Formula; Method; Remark; Activation barrier from the adsorbed reactant [eV]
the reaction SiHOH* → OH* + SiH* on Ru(10-15); rev-vdW-DF2; "this method missed its lab check; the barrier may be far too high, as the path may not begin at the reactant's lowest pose"; 0.71
CCCHCHCC* dissociation into CHCHCC* and C2* on Mo(321); rev-vdW-DF2; this method missed its lab check; 0.88
dissociation of adsorbed SiHCl into adsorbed SiCl and H on Rh(211); rev-vdW-DF2; this method missed its lab check; 0.10